crystal & system & functional & remark & maximum void radius (center to nearest nucleus) at 15% strain [Å] & peak sideways sliding between neighbouring atoms at ε = 15% [Å] \\
\hline
the Σ7 (321)[-111] symmetric tilt grain boundary in fcc Cu & pulled along its normal at 0 K with the lateral lattice held, 50-site bicrystal 4.4 Å across at its narrowest with boundaries 12 Å apart, 450 eV cutoff, strain counted from the clean bicrystal's length & r2SCAN meta-GGA & not fully relaxed & 2.9 & 1.3 \\